Q: What does rev-vdW-DF2 give for the band of the rock of SiH3 bonded to Ge (2 modes per cell) at the reacting site after the step Si2H6(g) → SiH3* + SiH3* (at the two atoms of one dimer (bare Si and bare Ge)) on otherwise H-covered Si(001)-2×1 (2.4 nm² cell) (remark: the product may have lower forms)?
A: The intensity-weighted band centre (harmonic) is 485 cm^-1.

Task: estimate the rev-vdW-DF2 result for the band of the bend of OH bonded to Mo and Si (one mode per cell) at the reacting site before the step O-H* + O-MoCl4* → (O)2MoCl3* + HCl (earlier: MoCl5 binds at O-H and loses Cl as HCl) on amorphous SiO2 with 4.1 OH per nm² (1.5 nm² cell) (remark: such values missed their lab check in r2SCAN+rVV10; one small patch, and a learned potential made the glass).
Answer: harmonic vibrational frequency 1220 cm^-1